hexagonal La2O3, antimony substitutional on lanthanum, μ_tot(q = +2) = 0 μB, μ_tot(q = +1) = 1 μB, q = +1 in a metastable atomic configuration; r2SCAN + one-dimensional multiphonon theory with HSE06 coupling (remark: one charge is never the lowest (negative U); one vibration describes it poorly; from an extrapolated curve; other routes probably dominate; depends on where the coupling is taken; such values missed their lab check badly, and real capture can be far faster); direct multiphonon capture cross-section at 300 K (electron capture at charge +2) 8.9e-15 cm²
added Mo atom in a-Y2Si2O7, E_F = E_CBM − E_g/2; r2SCAN+rVV10 on r2SCAN geometries (remark: not checked against measurements; a learned potential made the glass); most stable charge state 3 e
all-amorphous SiO2-on-InGaZnO4 stack, O vacancy with 2 N in place of 2 O beside it (charge +2; 1.1 Å into the amorphous InGaZnO4 from the interface; nearest its centre are In at 1.8 Å, N at 2.4 Å and N at 2.4 Å) in a stack; PBEsol on HSE06 geometries (remark: atoms' shifts narrowly missed their lab check; one small model of the interface; includes a wider rearrangement of the stack; an unsure alignment); initial-state Si 2p binding-energy shift caused by the defect (one atom 3.9 Å from the defect's centre) 0.27 eV; initial-state O 1s binding-energy shift caused by the defect (one atom 4.0 Å from the defect's centre) -0.49 eV; initial-state In 3d binding-energy shift caused by the defect (one atom 4.1 Å from the defect's centre) -0.16 eV; initial-state O 1s binding-energy shift caused by the defect (one atom 4.5 Å from the defect's centre) 0.62 eV; initial-state O 1s binding-energy shift caused by the defect (one atom 4.8 Å from the defect's centre) -0.29 eV; initial-state O 1s binding-energy shift caused by the defect (one atom 4.9 Å from the defect's centre) 0.02 eV
monoclinic As2Te3, lithium substitutional on arsenic, 4i Wyckoff site, 3 Te neighbours, mean distance 2.67 Å; DD-RSH-CAM; distance from the Li atom to its nearest neighbour, Te (charge 0) 2.86 Å; displacement of the Li atom from the lattice site (charge 0) 0.61 Å; distance from the Li atom to its nearest neighbour, Te (charge -2) 2.69 Å; displacement of the Li atom from the lattice site (charge -2) 0.31 Å
outward F diffusion at NiAl(100) (Al-terminated), F_sub → F_ads between lowest-energy sites, starting depth ≤ 2.15 Å, weakest-bound of 7 adatoms per cell (10.6 nm⁻²), the rest coadsorbed; BEEF-vdW on rescaled rev-vdW-DF2 geometries (remark: not checked against measurements; the saddle leads to a state with a displaced host atom; not the effective barrier, as the route passes a lower minimum that would trap the atom); energy of the saddle point relative to the starting site (without zero-point energy) 0.08 eV
ZrAl [Cmcm], Cl at a vacancy of Al near Al on Zr's site; LAK + defect scattering theory (remark: not checked against measurements; may depend on the cell's size); residual resistivity in the dilute limit (averaged over directions) 56.3 μΩ cm per at.%
bixbyite In2O3 [Ia-3], nitrogen substitutional on oxygen complexed with a missing indium atom, charge 0, spin 1, on the In site with 6 O at a mean 2.19 Å, about C1 symmetry, nucleus: In with 6 O at 2.12 to 2.22 Å, 4.91 Å from the atom with the most spin; PBEsol on HSE06 geometries; quadrupole coupling eQVzz/h of ¹¹⁵In -105 MHz; net spin on the atom (in its Voronoi cell) 0.003 electrons
wurtzite GaN [P63mc], Li on Ga's site next to a vacancy of N, charge 0, spin 1/2, about Cs symmetry, nucleus: Ga with 3 N at 1.90 to 1.91 Å, with the most spin, mean of 2 alike; PBEsol on HSE06 geometries (remark: this charge is never the stable one; the isotropic part lacks core polarization); isotropic ⁶⁹Ga hyperfine coupling a 221 MHz; axial ⁶⁹Ga hyperfine coupling b (A∥ = a + 2b) 35.1 MHz
hydroxylated wurtzite ZnO(0001), with 5.6 bridging OH per nm², band of the O-H stretch of weakly hydrogen-bonded OH bonded to three Zn (one mode per cell) at the reacting site after the step O-H* + SiMe3(NMe2) → O-SiMe3* + HNMe2, 1.1 nm² cell; PBEsol (remark: not checked against measurements; the slab has an unscreened polarization field; the product may have lower forms); infrared intensity (per cell, field normal to the surface) 21 km/mol
saddle point for acidic hydrolysis of the Cd-S bond in Cd(OH)(H2O)2-SH, a cluster model of CdS, by H3O⁺ in water, 3 further explicit waters, etchant at 1 mol/L, hydrolysis; at this point: 2 Cd-O bonds form and Cd-S breaks; ωB97M-V/SMD//B3LYP-D4; Cd-S Wiberg bond order (bond to the leaving group) 0.07; intrinsic atomic orbital charge on the central Cd 1.57 e; intrinsic atomic orbital charge on the leaving S -0.81 e
2H-WS2, rhenium substitutional on tungsten; HSE06 (remark: spin-orbit coupling matters here, and is left out; less sure for a partly filled d or f shell); transition level below conduction band (0/-1) 0.19 eV
Mg diffusion along the coincidence interface of Rh(111) with Al-terminated α-Al2O3(0001), commensurate 3:1 interface supercell, rotated 30°, Al2O3 strained -2.2%/-2.2%; PBEsol (remark: the same calculation in r2SCAN missed its lab check; an idealized interface; the cell's two interfaces act on each other across the thin layer); migration barrier of the pair of substitutional Mg and a vacancy on Rh sites (along [-101]) 1.90 eV; migration barrier of the pair of substitutional Mg and a vacancy on Rh sites (along [1-21]) 1.90 eV; migration barrier of the Mg interstitial or interstitialcy (along [-101]) 1.33 eV; migration barrier of the Mg interstitial or interstitialcy (along [1-21]) 1.33 eV
ZB AlN containing 16.7% beryllium and 16.7% titanium (cation basis), zero external stress, random alloy modelled by one Al32Be8Ti8N48 SQS; HSE06 on r2SCAN+rVV10 geometries (remark: this method missed its lab check); calculated band gap (counting any defect levels) 3.34 eV
quartz (SiO2) [P3221], sulfur substitutional on oxygen complexed with copper at an interstitial site, most stable configuration of each charge state; HSE06 (remark: not checked against measurements); change in formation energy at a hydrostatic volume change of -1.5% (charge +1, Fermi level at the valence band top) 91 meV; change in formation energy at a hydrostatic volume change of +1.5% (charge +1, Fermi level at the valence band top) -79 meV; change in formation energy at -2% biaxial strain in the (001) plane (charge +1, Fermi level at the valence band top) 244 meV; change in formation energy at +2% biaxial strain in the (001) plane (charge +1, Fermi level at the valence band top) -186 meV; change in formation energy at -1% strain under uniaxial stress along [100] in the most favourable orientation (charge +1, Fermi level at the valence band top) 51 meV; change in formation energy at +1% strain under uniaxial stress along [100] in the most favourable orientation (charge +1, Fermi level at the valence band top) -45 meV
LaAlO3 in non-crystalline form, reaction Al-O + H2O → Al-OH + H-O of one molecule with one Al-O bond, single representative site, bond length 1.73 Å, nearest neighbors 4 O for the attacked Al and 2 Al and 2 La for the leaving O, whose other bonds lie at 84°, 118° and 131° to the breaking bond; r2SCAN on r2SCAN+rVV10 geometries (remark: the same calculation in r2SCAN+rVV10 missed its lab check on reaction energies; a learned potential made the glass; other bonds change too; the search is unsure in glasses with a metal; the attacked bond doesn't fully break); reaction energy (from the free gas and the empty glass, negative if favourable) 1.12 eV
CHC(O)CO adsorbed on the Ir(100) surface; r2SCAN+rVV10//rev-vdW-DF2 (remark: the same calculation in rev-vdW-DF2 missed its lab check); formation energy (against CH4(g), H2O(g) and H2(g)) 4.27 eV
amorphous indium-gallium oxide (1:2 In:Ga), O atom (bonded to 3 Ga; 3.69 Å from the defect) at an O vacancy with one H 3.4 Å away (charge +1; as H on metal; the missing O was bonded to 1 In and 3 Ga; the metals nearest to the vacant site are Ga at 1.8 Å, Ga at 2.0 Å, Ga at 2.2 Å, In at 2.7 Å and Ga at 3.3 Å); r2SCAN (remark: not checked against measurements; a learned potential made the glass; without the cell's charged background, about 0.2 eV higher per unit of positive charge; with the core hole its sign may differ); initial-state O 1s binding-energy shift (relative to its element's mean in the defect-free film) 0.59 eV; initial-state O 1s binding-energy shift (relative to the same atom without the defect) 0.27 eV
gas-phase reaction WOFI3 + HI → WOI4 + HF; ωB97M-V//ωB97X-D3(BJ) (remark: this method missed its lab check on activation energies); activation enthalpy at 298 K (from separated reactants, singlet path) 56.2 kJ/mol
C2 on Al/Co-terminated CoAl(110) with 6.6 preadsorbed AlCl per nm², in-plane cell area 0.91 nm²; rev-vdW-DF2 (remark: this method missed its lab check on clean surfaces; the program warned about an electronic state); change in adsorption energy from the clean surface (positive if weaker) 0.18 eV
rutile SnO2 [P42/mnm], aluminum substitutional on tin complexed with a tantalum substitutional on tin, charge +1, spin 1/2, about Cs symmetry, nucleus: Al with 6 O at 1.91 to 2.11 Å, part of the defect, 2.03 Å from the atom with the most spin; HSE06; quadrupole coupling eQVzz/h of ²⁷Al 5.21 MHz; field-gradient asymmetry η 0.65; net spin on the atom (in its Voronoi cell) -0.008 electrons; net s spin on the atom (in its PAW sphere) -0.002 electrons; net p spin on the atom (in its PAW sphere) -0.004 electrons; net d spin on the atom (in its PAW sphere) -0.002 electrons
interstitial H near the interface of SiO2 on the polar faces of Al0.25Ga0.75N, 2.6 Å into Al0.25Ga0.75N from interface 2, N face (000-1) of Al0.25Ga0.75N against SiO2, bonded to 1 N at charge +1 and to 3 Al at charge -1; r2SCAN (remark: one site in one model; one charge is only metastable; the H stays a proton, with its electrons on the stack's own atoms; the same calculation in HSE06 missed its lab check); transition level above valence band of Al0.25Ga0.75N (+1/0) 3.16 eV
amorphous indium-zinc oxide (1:2 In:Zn), O atom (bonded to 1 In and 3 Zn; 3.19 Å from the defect) at an O vacancy holding one H (charge +1; as H on metal; the missing O was bonded to 1 In and 3 Zn; nearest metals Zn at 1.9 Å, Zn at 2.0 Å, In at 2.3 Å, Zn at 2.6 Å and Zn at 3.4 Å); LAK on r2SCAN geometries (remark: such values missed their lab check; a learned potential made the glass); quadrupole coupling C_Q of ¹⁷O 3.71 MHz
a single Zn adatom at a close-packed step of Nb(110); transition-state theory on PBEsol (remark: the same calculation in r2SCAN+rVV10 missed its lab check on barriers); rate per path of hopping along the step's foot (25 °C) 8.2e+07 s⁻¹; rate per path of hopping along the step's foot (100 °C) 6.4e+08 s⁻¹; rate per path of hopping along the step's foot (250 °C) 6.6e+09 s⁻¹; rate per path of hopping along the step's foot (400 °C) 2.4e+10 s⁻¹
gas-phase formation of Mo(CH2CHCH2)3(SiH3) and SiH3CH2CHCH2 from Mo(CH2CHCH2)4 and Si2H6 by silylation; ωB97M-V//ωB97X-D3(BJ) (remark: not checked against measurements; part of the path wasn't followed, so the barrier may be higher); activation enthalpy at 298 K (from separated reactants, singlet path) 188.6 kJ/mol